First-principles data

crystal & space group & method & average DOS within approximately ±0.4 eV of the Fermi level [states/eV per atom] \\
\hline
Sr₂In₂Bi₂As & C2/m, #12 & r²SCAN & 0.303 \\